Simulation summary

With vdW-DF2, we obtain for K2ClBr (space group R-3m) (-2% biaxial strain in the (0001) plane) an E_strain of 2.127 meV per atom and a direction-averaged in-plane stress σip (positive for tension) of -0.502 GPa.

Calculations on a 2D sheet of SbGaSe₂Te (+0.5% biaxial strain in its plane) with r2SCAN (remark: doubtful: it includes the strain energy of another functional's geometry) yield an E_strain of -1.459 meV per atom.